{"formula": "monoclinic HfO2", "sg": "P21/c", "case": "Ca on Hf's site next to Nb on Hf's site, in its lowest form at each charge", "xc": "hybrid DFT (HSE06)", "remark": "the supercell may bias an open shell's anisotropy; not checked against measurements", "rate of change of the formation energy with equibiaxial tensile strain in (001), charge -2, Fermi level at the top of the valence band [meV/%]": -194, "strain derivative of the defect formation energy under uniaxial tension along [100], charge state -2, Fermi level at the VBM [meV/%]": -121}